First-principles data

crystal, system, functional, remark, result
amorphous In-Ga-Zn oxide (In:Ga:Zn = 10:1:1), "In atom (with a share of the trapped electrons; neighbours O at 2.08, 2.11, 2.14 and 2.30 Å; nearest metal In at 2.86 Å; 1.54 Å from the defect) at an O vacancy (charge 0; the missing O was bonded to 4 In; nearest metals In at 1.5 Å, In at 1.9 Å, In at 2.4 Å, In at 2.6 Å and In at 3.7 Å)", r2SCAN ΔSCF, not checked against measurements; a learned potential made the glass; includes a lasting rearrangement of the glass, ΔEB(In 3d) with respect to the pristine-film In average -0.27 eV
non-crystalline In–Ga–Zn oxide with [In]:[Ga]:[Zn] = 3:1:2, "In atom (neighbours O at 2.05, 2.08, 2.09, 2.14 and 2.29 Å; nearest metal Ga at 3.03 Å; 2.59 Å from the defect) at an O vacancy (charge +2; the missing O was bonded to 1 In, 1 Ga and 1 Zn; nearest metals Zn at 1.8 Å, Ga at 2.0 Å, In at 2.6 Å, In at 3.3 Å and In at 3.4 Å)", HSE06 ΔSCF on r2SCAN geometries, "not checked against measurements; a learned potential made the glass; the structure isn't a minimum in HSE06; without the cell's charged background, about 0.2 eV higher per unit of positive charge", ΔEB(In 3d) with respect to the pristine-film In average 0.33 eV
non-crystalline In–Ga–Zn oxide with [In]:[Ga]:[Zn] = 5:1:6, "In atom (neighbours O at 2.11, 2.11, 2.12, 2.18 and 2.18 Å; nearest metal Zn at 3.02 Å; 2.19 Å from the defect) at an O vacancy (charge +2; the missing O was bonded to 2 In and 2 Zn; nearest metals Zn at 2.1 Å, In at 2.2 Å, In at 2.3 Å, Zn at 2.4 Å and Zn at 3.2 Å)", LAK ΔSCF on r2SCAN geometries, "not checked against measurements; a learned potential made the glass; without the cell's charged background, about 0.2 eV higher per unit of positive charge", ΔEB(In 3d) with respect to the pristine-film In average 0.10 eV
a-In-Ga-O (cation ratio In:Ga = 2:1), "In atom (with a share of the trapped electrons; neighbours O at 2.21, 2.25, 2.31, 2.35 and 2.40 Å; nearest metal In at 2.84 Å; 5.91 Å from the defect) at interstitial H (charge -1; as a hydroxyl; nearest metals In at 2.5 Å, In at 2.6 Å, In at 2.7 Å, Ga at 2.8 Å and Ga at 3.1 Å)", LAK ΔSCF on r2SCAN geometries, "not checked against measurements; a learned potential made the glass; metals trap two of the electrons, and in HSE06 such forms are almost never as stable as charge +1; includes a lasting rearrangement of the glass; without the cell's charged background, about 0.2 eV higher per unit of positive charge", ΔEB(In 3d) with respect to the pristine-film In average -0.29 eV
amorphous form of In2O3, "In atom (neighbours O at 2.13, 2.16, 2.16, 2.21 and 2.22 Å; H at 1.89 Å; nearest metal In at 3.01 Å; 1.89 Å from the defect) at two interstitial H from a split H2 (charge 0; as one H on metal and a hydroxyl; the metals nearest to either H are In at 1.9 Å, In at 2.1 Å, In at 2.6 Å, In at 2.6 Å and In at 3.1 Å)", HSE06 ΔSCF on r2SCAN geometries, not checked against measurements; a learned potential made the glass; includes a lasting rearrangement of the glass, ΔEB(In 3d) with respect to the pristine-film In average -0.27 eV
a-In-Zn-O (cation ratio In:Zn = 1:1), "In atom (with a share of the trapped electrons; neighbours O at 2.19, 2.23, 2.25, 2.36 and 2.62 Å; nearest metal Zn at 2.95 Å; 1.92 Å from the defect) at an O vacancy (charge 0; the missing O was bonded to 1 In and 3 Zn; nearest metals In at 1.9 Å, Zn at 2.0 Å, Zn at 2.3 Å, Zn at 2.4 Å and In at 2.9 Å)", LAK ΔSCF on r2SCAN geometries, not checked against measurements; a learned potential made the glass; it may ionize in a larger cell, ΔEB(In 3d) with respect to the pristine-film In average -0.48 eV
InGaZnO4 in a low-density amorphous state at 5.53 g/cm³, "In atom (with a share of the trapped electrons; neighbours O at 2.09, 2.23, 2.31 and 2.42 Å; nearest metal Zn at 2.79 Å; 1.69 Å from the defect) at an O vacancy with one H 2.7 Å away (charge -1; as H on metal; the missing O was bonded to 2 In and 1 Zn; the metals nearest to the vacant site are Zn at 1.7 Å, In at 1.7 Å, In at 2.3 Å, Zn at 3.2 Å and In at 3.3 Å)", HSE06 ΔSCF on r2SCAN geometries, "not checked against measurements; a learned potential made the glass; metals trap two of the electrons, and in HSE06 such forms are almost never as stable as charge +1; without the cell's charged background, about 0.2 eV higher per unit of positive charge", ΔEB(In 3d) with respect to the pristine-film In average -0.58 eV
non-crystalline In–Ga–Zn oxide with [In]:[Ga]:[Zn] = 1:1:4, metal atom (of those within 4 Å) whose 1s level changes most at an O vacancy (charge +2), r2SCAN ΔSCF, "not checked against measurements; a learned potential made the glass; without the cell's charged background, about 0.2 eV higher per unit of positive charge; some sites include a lasting rearrangement of the glass", "In 3d XPS binding-energy shift from the element's average in the defect-free film (mean over 6 In-occupied sites) 0.43 eV; minimum In 3d core-level binding-energy shift over 6 In sites (relative to the In mean in the defect-free film) 0.23 eV; Eb(In 3d, highest of 6 In sites) − Eb(In 3d, defect-free film mean) 0.60 eV; Zn 2p XPS binding-energy shift from the element's average in the defect-free film (mean over 17 Zn-occupied sites) 0.71 eV; minimum Zn 2p core-level binding-energy shift over 17 Zn sites (relative to the Zn mean in the defect-free film) -0.13 eV; Eb(Zn 2p, highest of 17 Zn sites) − Eb(Zn 2p, defect-free film mean) 1.13 eV"
a-In-Zn-O (cation ratio In:Zn = 5:1), "In atom (with a share of the trapped electrons; neighbours O at 2.20, 2.24, 2.25 and 2.26 Å; nearest metal In at 2.98 Å; 2.81 Å from the defect) at interstitial H (charge -1; as a hydroxyl; nearest metals Zn at 2.5 Å, Zn at 2.7 Å, In at 2.8 Å, In at 2.8 Å and In at 2.9 Å)", HSE06 ΔSCF on r2SCAN geometries, "not checked against measurements; a learned potential made the glass; it may ionize in a larger cell; metals trap two of the electrons, and in HSE06 such forms are almost never as stable as charge +1; without the cell's charged background, about 0.2 eV higher per unit of positive charge", ΔEB(In 3d) with respect to the pristine-film In average 0.03 eV
all-amorphous Al2O3-on-In3GaZn2O8 stack, In atom (bonded to 4 O at 2.14 to 2.44 Å and 1 Ga at 2.71 Å; 1.9 Å from the defect's centre; 0.3 Å into the amorphous In3GaZn2O8 from the interface) at an O vacancy (charge 0; 1.1 Å into the amorphous In3GaZn2O8 from the interface) in a stack, r2SCAN ΔSCF on HSE06 geometries, atoms' shifts narrowly missed their lab check; one small model of the interface; includes a wider rearrangement of the stack; atoms move off their sites, "In 3d BE shift (reference: mean peak position inside the amorphous In3GaZn2O8, defect absent) -0.16 eV"